Simulation summary

compound & space group & theory & result \\
\hline
hexagonal Sn$_5$Bi & P6/mmm, hexagonal & DFT (r2SCAN) & mean Bader atomic volume of tin 28.3 Å^3; mean Bader atomic volume of bismuth 31.0 Å^3 \\
orthorhombic Ag$_2$InS$_3$ & Fdd2, orthorhombic & DFT (r2SCAN) & per-atom electron population of the occupied Ag(4d) states 9.7; occupied Ag 4d band centre relative to E$_F$ -3.42 eV; per-atom electron population of the occupied In(5s) states 1.0; occupied In 5s band centre relative to E$_F$ -6.59 eV; per-atom electron population of the occupied In(5p) states 1.5; per-atom electron population of the occupied S(3p) states 4.8 \\